{"formula": "Pb8Mg2TeS5Se4", "sg": "Amm2", "xc": "SCAN+rVV10", "remark": "doubtful: it includes the strain energy of another functional's geometry", "mixing energy relative to Pb4MgS3Se2 and Pb4MgTe3Se2 in the I4mm structure [meV atom⁻¹]": 23.46}